DFT results

## IrBi2 (space group P21/c), electrons
HSE06+SOC results
maximum power factor divided by relaxation time at 300 K: 12 ×10¹⁰ W/(m K² s)
maximum power factor divided by relaxation time at 600 K: 40 ×10¹⁰ W/(m K² s)
maximum power factor divided by relaxation time at 900 K: 67 ×10¹⁰ W/(m K² s)